First-principles data

At the DFT-PBEsol level, hexagonal lithium gold carbide (LiAuC2) [P-6m2] shows a single-crystal elastic constant C44 of 2.73 GPa and a VRH Poisson's ratio of 0.301.
At the PET-OMat-S (machine-learned potential) level, trigonal intermetallic PtNi3Cu2Al4 [P3m1] shows a single-crystal elastic constant C44 of 40.21 GPa, a VRH Poisson's ratio of 0.354, a longitudinal acoustic velocity (polycrystalline average) of 5.248 km s⁻¹, an aggregate shear-wave velocity VS of 2.494 km s⁻¹ and an elastic Debye temperature θD of 346.5 K.
At the DFT-HSE06 level, HfIrRhSn [I-4m2] shows a single-crystal elastic constant C44 of 89.44 GPa and a VRH Poisson's ratio of 0.308.
At the PET-OMat-S (machine-learned potential) level, rhombohedral intermetallic Co5Pt2Ni [R3m] shows a single-crystal elastic constant C44 of 60.79 GPa and a VRH Poisson's ratio of 0.317.
According to MACE-MPA-0 (machine-learned potential), tetragonal scandium bismuth oxide (Sc4Bi2O) [I4/mmm] has a single-crystal elastic constant C44 of 11.07 GPa, a VRH Poisson's ratio of 0.353, a longitudinal acoustic velocity (polycrystalline average) of 3.812 km s⁻¹, an aggregate shear-wave velocity VS of 1.816 km s⁻¹ and an elastic Debye temperature θD of 220.3 K.
According to SevenNet-l3i5 (machine-learned potential), tetragonal intermetallic CrNi5 [P4/mmm] has a single-crystal elastic constant C44 of 103.9 GPa, a VRH Poisson's ratio of 0.339, a longitudinal acoustic velocity (polycrystalline average) of 6.102 km s⁻¹, an aggregate shear-wave velocity VS of 3.012 km s⁻¹ and an elastic Debye temperature θD of 453.7 K.
At the PET-MAD-S 1.6 (machine-learned potential) level, VW2Si6 [I4/mmm] shows a single-crystal elastic constant C44 of 209.2 GPa, a VRH Poisson's ratio of 0.153, a longitudinal acoustic velocity (polycrystalline average) of 7.308 km s⁻¹, an aggregate shear-wave velocity VS of 4.678 km s⁻¹ and an elastic Debye temperature θD of 650.8 K.
At the MACE-MPA-0 (machine-learned potential) level, CaPbS2 [P4/mmm] shows a single-crystal elastic constant C44 of 20.50 GPa, a VRH Poisson's ratio of 0.282, a longitudinal acoustic velocity (polycrystalline average) of 4.251 km s⁻¹, an aggregate shear-wave velocity VS of 2.341 km s⁻¹ and an elastic Debye temperature θD of 263.9 K.
According to EAM (force field), tetragonal intermetallic TaW6 [I4/mmm] has a single-crystal elastic constant C44 of 148.5 GPa, a VRH Poisson's ratio of 0.289, a longitudinal acoustic velocity (polycrystalline average) of 5.023 km s⁻¹, an aggregate shear-wave velocity VS of 2.735 km s⁻¹ and an elastic Debye temperature θD of 359.8 K.
At the PET-OMat-S (machine-learned potential) level, tetragonal intermetallic MnRu5Ga4 [P4/mmm] shows a single-crystal elastic constant C44 of 101.8 GPa, a VRH Poisson's ratio of 0.301, a longitudinal acoustic velocity (polycrystalline average) of 5.536 km s⁻¹, an aggregate shear-wave velocity VS of 2.952 km s⁻¹ and an elastic Debye temperature θD of 409.7 K.
At the PET-OMat-S (machine-learned potential) level, Sb3AsAg4Se8 [R-3m] shows a single-crystal elastic constant C44 of 16.87 GPa, a highest phonon frequency at q = 0 for the cell used in the calculation of 168.4 cm⁻¹, a mixing enthalpy with respect to R-3m SbAgSe2 and R-3m AsAgSe2 of 5.437 meV per atom, a VRH Poisson's ratio of 0.355, a longitudinal acoustic velocity (polycrystalline average) of 3.527 km s⁻¹ and an aggregate shear-wave velocity VS of 1.673 km s⁻¹.
According to SevenNet-l3i5 (machine-learned potential), Cs2AlH5 [P4/mmm] has a single-crystal elastic constant C44 of 14.36 GPa, a highest phonon frequency at q = 0 for the cell used in the calculation of 1358 cm⁻¹, a VRH Poisson's ratio of 0.203, a longitudinal acoustic velocity (polycrystalline average) of 3.317 km s⁻¹, an aggregate shear-wave velocity VS of 2.025 km s⁻¹ and an elastic Debye temperature θD of 244.0 K.
According to PET-OMAD-S (machine-learned potential), Ta3Nb3Pt2 [R32] has a single-crystal elastic constant C44 of 107.1 GPa, a VRH Poisson's ratio of 0.320, a longitudinal acoustic velocity (polycrystalline average) of 4.688 km s⁻¹, an aggregate shear-wave velocity VS of 2.412 km s⁻¹ and an elastic Debye temperature θD of 313.4 K.
At the SevenNet-0 (machine-learned potential) level, tetragonal intermetallic ZrNi8 [I4/mmm] shows a single-crystal elastic constant C44 of 85.41 GPa, a highest phonon frequency at q = 0 for the cell used in the calculation of 266.3 cm⁻¹, a VRH Poisson's ratio of 0.343, a longitudinal acoustic velocity (polycrystalline average) of 5.407 km s⁻¹, an aggregate shear-wave velocity VS of 2.643 km s⁻¹ and an elastic Debye temperature θD of 389.0 K.
At the EAM (force field) level, tetragonal intermetallic Mg4PdAl [I422] shows a single-crystal elastic constant C44 of 26.74 GPa and a VRH Poisson's ratio of 0.429.
At the EAM (force field) level, rhombohedral intermetallic Pd6Al [R-3] shows a single-crystal elastic constant C44 of 38.24 GPa, a highest phonon frequency at q = 0 for the cell used in the calculation of 275.6 cm⁻¹, a VRH Poisson's ratio of 0.377, a longitudinal acoustic velocity (polycrystalline average) of 4.607 km s⁻¹, an aggregate shear-wave velocity VS of 2.047 km s⁻¹ and an elastic Debye temperature θD of 279.1 K.